DFT results

We ran transition-state theory on rev-vdW-DF2//r2SCAN+rVV10 on the reaction Cl* + H* → HCl(g) (recombinative desorption) with one atom from each of two neighbouring top atoms that aren't dimerised (SiH-Cl and GeH-H) on H/Si(001)-(2×1), H-covered everywhere but the reaction site (lateral cell area of 2.36 nm²) (remark: r2SCAN+rVV10 missed its lab check on barriers; a lower path may exist) and found that its log10 of the rate constant of crossing the barrier in s⁻¹ (400 °C) is -0.2, its log10 of the rate constant of crossing the barrier in s⁻¹ (600 °C) is 2.8, its log10 of the rate constant of crossing the barrier in s⁻¹ (800 °C) is 4.7 and its log10 of the rate constant of crossing the barrier in s⁻¹ (1000 °C) is 6.1.